DFT results

PBEsol predicts that TiNb2Mo5 [Cm, no. 8] (-2.4% isotropic strain within the (001) plane) has a density of states N(E) averaged over approximately EF ± 0.2 eV of 0.653 states/eV per atom.
r2SCAN predicts that hcp Co has a density of states N(E) averaged over approximately EF ± 0.2 eV of 0.784 states/eV per atom, a Fermi-surface average of vF of 3.591 10⁵ m/s, a spin polarisation in the vicinity of the Fermi level of -69.15 % and a maximum local spin moment of 1.771 μB. Measurements on Co (P63/mmc) find an ordered moment of 1.72 μB (for Co, 0 K, neutron diffraction).
PBEsol predicts that GdCoNi4 [Cmmm, no. 65] (uniaxially strained by +0.5% along [100]) has a density of states N(E) averaged over approximately EF ± 0.2 eV of 1.204 states/eV per atom, a spin polarisation in the vicinity of the Fermi level of -53.54 %, a maximum local spin moment of 6.718 μB, a strain energy per atom of 0.190 meV per atom and an applied uniaxial stress (σ > 0 for tension) of 0.902 GPa.
PBE predicts that TaVTe2 [R-3m, no. 166] has a density of states N(E) averaged over approximately EF ± 0.2 eV of 1.225 states/eV per atom and a Fermi-surface average of vF of 3.114 10⁵ m/s.
WC gives ordered W0.5Mo0.5P1.5As0.5 [Cm, no. 8] a density of states N(E) averaged over approximately EF ± 0.2 eV of 0.181 states/eV per atom.
PBEsol predicts that PtPd2NiSi2 [P-4m2, no. 115] has a density of states N(E) averaged over approximately EF ± 0.2 eV of 0.505 states/eV per atom.
LDA predicts that CaPb2 [P63/mmc, no. 194] (-3% isotropic strain within the (0001) plane) has a density of states N(E) averaged over approximately EF ± 0.2 eV of 0.502 states/eV per atom, a strain energy per atom of 19.86 meV per atom and an average in-plane stress (tensile positive) of -2.552 GPa.
PBEsol gives CaCdSn [P-62m, no. 189] a density of states N(E) averaged over approximately EF ± 0.2 eV of 0.148 states/eV per atom.